r²SCAN ΔSCF gives a calcium–fluorine defect pair (Ca$_{Hf}$–F$_{i}$) in baddeleyite-type HfO$_{2}$ (charge -3, atom: Ca with 7 O at 2.23 to 2.47 Å and 1 F at 2.47 Å, part of the defect) (remark: such values missed their lab check, which had only other elements) a Ca 2p core-level shift with respect to Ca_Hf in the -2 charge state of 0.20 eV, a Ca 2p initial-state CLS vs. Ca_Hf (q = -2) of 0.21 eV and a final-state screening term in ΔE$_{B}$(Ca 2p) relative to Ca_Hf(q = -2) of -0.01 eV.
ωB97X-D3(BJ) predicts that the gas-phase protolysis Sc(Me-amd)3 + N2H4 → Sc(Me-amd)2(NH2NH) + HMe-amd (HMe-amd: N,N'-dimethylacetamidine, Me-amd: N,N'-dimethylacetamidinate) has a Δ‡S at 298 K and 1 bar (singlet PES, referenced to separated reactants) of -193.1 J/(mol K) and a zero-point energy correction to the activation enthalpy from separated reactants (singlet pathway) of -4.1 kJ mol⁻¹.
RPBE on rescaled r²SCAN geometries gives an isolated 1.19 nm thick (110) slab of ZrSi$_{2}$ (No. 63) (20 atomic layers, both faces Si-terminated and cut 0.37 Å above the next Si layer) (remark: this method missed its lab check on elements' work functions) a work function of 4.85 eV.
transition-state theory on rev-vdW-DF2//r²SCAN+rVV10 predicts that the reaction O-TiF3* + H2O → O-TiF2(OH)* + HF (co-reactant's ligand exchange; following O-H* + TiF4 → O-TiF3* + HF; the grafted Ti is bonded to one O and one OH of the surface) on hydroxylated anatase TiO$_{2}$(001) with 4.7×10¹⁴ cm⁻² terminal OH groups (1.28 nm² cell) (remark: r2SCAN+rVV10 missed its lab check on barriers; the products lie above the transition state) has a common logarithm of the rate constant in s⁻¹ for the adsorbed reactant to cross the barrier at 300 °C of 6.2 and a common logarithm of the rate constant in s⁻¹ for the adsorbed reactant to cross the barrier at 400 °C of 7.1.